Computed values

r2SCAN0+SOC predicts that Ga7P3Bi2Sb2 in No. 160 has a volume of 25.4 Å³ per atom. DFT (PBEsol) gives PbHg5S2Te4 in P3m1 a volume of 32.8 Å³ per atom.